crystal & symmetry & case & method & remark & result \\
\hline
orthorhombic RuCo₂Ni₂RhAl₆ & No. 25 & - & TM & doubtful: it includes the strain energy of another functional's geometry & enthalpy of formation -0.71 eV atom⁻¹ \\
pyrite PtP₂ & - & Ni_Pt, substituted fraction x = 1/8 & SCAN & doubtful: it includes the strain energy of another functional's geometry & ΔE_sub 1.65 eV \\
tetragonal ordered Ge₀.₂Si₀.₈ & No. 119 & Vac_Si (q = 0) (site 1 of 5), calculated in a cell of 50 atoms & r2SCAN & doubtful: a label or description may not fit the structure that was computed & mean outward NN displacement Δr around the defect -0.593 angstrom; maximum host-atom displacement 2.243 angstrom \\
trigonal Sc₂CuGa₃ & No. 156 & - & PBEsol & - & lowest optical phonon frequency at Γ (imaginary shown as negative) 120.2 cm-1 \\